With rev-vdW-DF2, we obtain for OsHBr4Cl2 in P-1 a density of electronic states g(E) within roughly 0.4 eV on either side of the Fermi level of 0.485 states/eV per atom, a DOS spin polarization near E_F of -13.19 %, a max. atomic spin moment m_s of 1.686 Bohr magnetons and a ΔE_mix vs. C2/m OsHBr6 and C2/m OsHCl6 of 2.776 meV atom⁻¹.
Calculations on Ti2NbCo6Pt3 in Pm with PBEsol yield a density of electronic states g(E) within roughly 0.4 eV on either side of the Fermi level of 0.915 states/eV per atom.
With LDA, we obtain for CrMnO2F2 in Cmmm a density of electronic states g(E) within roughly 0.4 eV on either side of the Fermi level of 0.305 states/eV per atom, a DOS spin polarization near E_F of 97.57 % and a max. atomic spin moment m_s of 4.045 Bohr magnetons.
Calculations on antimony at the iridium position in Ba2Ir3O9 in I23 (1 in 6) with r2SCAN yield a density of electronic states g(E) within roughly 0.4 eV on either side of the Fermi level of 0.448 states/eV per atom.
Calculations on titanium at the calcium position in CaCu4In in F-43m (1 in 4) with rVV10 yield a density of electronic states g(E) within roughly 0.4 eV on either side of the Fermi level of 0.401 states/eV per atom.
Calculations on PdPtCu5 in Cm with PBEsol yield a density of electronic states g(E) within roughly 0.4 eV on either side of the Fermi level of 0.373 states/eV per atom.
Calculations on Ta6SnAu in Pm-3 with LDA yield a density of electronic states g(E) within roughly 0.4 eV on either side of the Fermi level of 1.203 states/eV per atom.
Calculations on Sr3Cr2O8 in C2 with SOGGA yield a density of electronic states g(E) within roughly 0.4 eV on either side of the Fermi level of 0.381 states/eV per atom, a DOS spin polarization near E_F of 97.77 % and a max. atomic spin moment m_s of 0.884 Bohr magnetons.
Calculations on VMn3Te8 in R-3m with rVV10 yield a density of electronic states g(E) within roughly 0.4 eV on either side of the Fermi level of 0.570 states/eV per atom, a DOS spin polarization near E_F of 31.07 %, an arithmetic mean of the Voigt and Reuss shear moduli of 13.09 GPa, a Young's modulus (Voigt–Reuss–Hill average) of 34.62 GPa, a C11 of 64.93 GPa and a C12 of 19.78 GPa.
With PBEsol, we obtain for W2Si in Fddd a density of electronic states g(E) within roughly 0.4 eV on either side of the Fermi level of 0.496 states/eV per atom.
With PBEsol, we obtain for the neutral iron vacancy (site 2 of 2) in angelellite (Fe4As2O11) (34-atom cell) (remark: not the ground state; doubtful: the moment doesn't fit the electron count, so bands are partly filled on this k-mesh) a density of electronic states g(E) within roughly 0.4 eV on either side of the Fermi level of 0.417 states/eV per atom, a DOS spin polarization near E_F of -42.81 %, a total magnetic moment per cell of 29.78 Bohr magnetons and a max. atomic spin moment m_s of 3.761 Bohr magnetons.
With AM05, we obtain for vanadium at the nickel position in Cu3Au-type Ni3Sn (1 in 24) a density of electronic states g(E) within roughly 0.4 eV on either side of the Fermi level of 0.764 states/eV per atom, a DOS spin polarization near E_F of 2.50 %, a total magnetic moment per cell of 2.191 Bohr magnetons and a max. atomic spin moment m_s of 1.021 Bohr magnetons.
With r2SCAN, we obtain for gold at the silver position in EuAg4In8 in C2/m (1 in 8) a density of electronic states g(E) within roughly 0.4 eV on either side of the Fermi level of 0.436 states/eV per atom, a DOS spin polarization near E_F of 25.55 %, a total magnetic moment per cell of 14.08 Bohr magnetons and a max. atomic spin moment m_s of 6.976 Bohr magnetons.
With HSE06, we obtain for Ti7WC6N2 in Pm a density of electronic states g(E) within roughly 0.4 eV on either side of the Fermi level of 0.236 states/eV per atom.
Calculations on bismuth at the germanium position (4-fold site) in Sr2MgRh4Ge3 in C222 (1 in 9) with LDA yield a density of electronic states g(E) within roughly 0.4 eV on either side of the Fermi level of 0.457 states/eV per atom.
With revTPSS, we obtain for Nb3Se in Pm-3n a density of electronic states g(E) within roughly 0.4 eV on either side of the Fermi level of 0.558 states/eV per atom.
Calculations on phosphorus at the silicon position (next to 2 C) in Si4C in I41/amd (1 in 40) with r2SCAN+SOC yield a density of electronic states g(E) within roughly 0.4 eV on either side of the Fermi level of 0.102 states/eV per atom.
Calculations on iron at the iridium position in L12 TiIr3 in Pm-3m (1 in 24) with PBEsol yield a density of electronic states g(E) within roughly 0.4 eV on either side of the Fermi level of 0.755 states/eV per atom, a DOS spin polarization near E_F of -4.65 %, a total magnetic moment per cell of 1.638 Bohr magnetons and a max. atomic spin moment m_s of 1.874 Bohr magnetons.
Calculations on TiMnCoGa in F-43m with PBEsol yield a density of electronic states g(E) within roughly 0.4 eV on either side of the Fermi level of 0.991 states/eV per atom, a DOS spin polarization near E_F of -63.13 % and a max. atomic spin moment m_s of 0.907 Bohr magnetons.
Calculations on Zn substituting for Ag (next to 2 Ag, 6 Ca and 1 Sr) in SrCa3Ag4 in Pmm2 (1 in 16) with HSE06 yield a density of electronic states g(E) within roughly 0.4 eV on either side of the Fermi level of 0.478 states/eV per atom.
With HSEsol, we obtain for CaZn4Ge3 in P4/mmm a density of electronic states g(E) within roughly 0.4 eV on either side of the Fermi level of 0.143 states/eV per atom.
Calculations on TiHfZrTaSe8 in Cm with rev-vdW-DF2 yield a density of electronic states g(E) within roughly 0.4 eV on either side of the Fermi level of 0.370 states/eV per atom and a ΔE_mix vs. C2/m TiHf2TaSe8 and C2/m TiZr2TaSe8 of -0.239 meV atom⁻¹.
Calculations on Ti3Mo4RuN8 in Cm with PBEsol yield a density of electronic states g(E) within roughly 0.4 eV on either side of the Fermi level of 0.360 states/eV per atom.
With HSE06, we obtain for the neutral tungsten vacancy in Ti2WRu in P4/mmm (32-atom cell) a density of electronic states g(E) within roughly 0.4 eV on either side of the Fermi level of 0.724 states/eV per atom.
Calculations on a neutral Ca vacancy in Ca2PdZn3Al4 in P-4m2 (30-atom cell) with PBEsol (remark: doubtful) yield a density of electronic states g(E) within roughly 0.4 eV on either side of the Fermi level of 0.477 states/eV per atom.
With HSE06, we obtain for titanium at the tungsten position in hexagonal WN in P-6m2 (1 in 18) a density of electronic states g(E) within roughly 0.4 eV on either side of the Fermi level of 0.407 states/eV per atom.
With SG4, we obtain for hcp Cu in P63/mmc (under +1.5% of biaxial strain in the (0001) plane) a density of electronic states g(E) within roughly 0.4 eV on either side of the Fermi level of 0.326 states/eV per atom.
Calculations on Au substituting for Sn in Pd2Sn in Pnma (1 in 8) with HSE06 yield a density of electronic states g(E) within roughly 0.4 eV on either side of the Fermi level of 0.245 states/eV per atom.
With BEEF-vdW, we obtain for Y3IrAl3SnGe in P3 a density of electronic states g(E) within roughly 0.4 eV on either side of the Fermi level of 0.304 states/eV per atom.
With PBEsol, we obtain for Ti2NbAl3 in Cmmm a density of electronic states g(E) within roughly 0.4 eV on either side of the Fermi level of 0.700 states/eV per atom.
Calculations on TaSn3S4Se4 in P2/m with MS-B86bl yield a density of electronic states g(E) within roughly 0.4 eV on either side of the Fermi level of 0.163 states/eV per atom.
With HSE06, we obtain for ordered Pt2Ge0.5Si0.5 in P4/mmm a density of electronic states g(E) within roughly 0.4 eV on either side of the Fermi level of 0.214 states/eV per atom.